First-principles data

| crystal | symmetry | system | theory | remark | relative resistivity change in a transverse magnetic field (orbital effect, averaged over three axes, B times mean free path of 100 T nm) [%] | relative resistivity change in a transverse magnetic field (orbital effect, averaged over three axes, B times mean free path of 1000 T nm) [%] | longitudinal orbital MR ratio [ρ(B) − ρ(0)]/ρ(0) at Bℓ = 100 T nm, three-axis mean [%] | longitudinal orbital MR ratio [ρ(B) − ρ(0)]/ρ(0) at Bℓ = 1000 T nm, three-axis mean [%] |
|---|---|---|---|---|---|---|---|---|
| HfWSi | Pnma | r2SCAN structure, axes b < a < c | HSE06 + Boltzmann transport with a constant mean free path | not checked against measurements | 3.3 | 85 | 1.4 | 28 |
| 211 MAX phase Nb2AlC | - | r2SCAN-relaxed structure | LAK + Boltzmann transport with a constant mean free path | not checked against measurements | 0.73 | 28 | 0.39 | 11 |
| Hg | No. 191 | r2SCAN-relaxed structure | PBEsol + Boltzmann transport with a constant mean free path | not checked against measurements; the lattice has imaginary phonons at 295 K in one or more functionals | 1.1 | 44 | 0.26 | 6.0 |
| Rh5Si3 | No. 55 | structure optimized with r2SCAN, axes chosen so that b > a > c | LAK + Boltzmann transport with a constant mean free path | not checked against measurements | 2.8 | 59 | 1.2 | 25 |
| SrIn | No. 43 | structure optimized with r2SCAN, axes chosen so that b > a > c | r²SCAN with spin–orbit coupling + Boltzmann transport with a constant mean free path | not checked against measurements; its Fermi surface is small, so slight doping could change this greatly | 3.8 | 140 | 1.3 | 21 |
| FeAl6 | No. 63 | r²SCAN meta-GGA geometry, axes labelled c, a, b from longest to shortest | r²SCAN + Boltzmann transport with a constant mean free path | not checked against measurements | 3.0 | 80 | 1.6 | 21 |
| Sn4As3 | No. 166 | r2SCAN-relaxed structure | LAK + Boltzmann transport with a constant mean free path | not checked against measurements; without dispersion, so weakly bound layers or chains may lie too far apart | 4.5 | 92 | 2.3 | 47 |
| Zr7P4 | No. 12 | r2SCAN-optimized geometry with lattice parameters b < c < a | PBEsol + Boltzmann transport with a constant mean free path | not checked against measurements | 4.4 | 99 | 2.2 | 33 |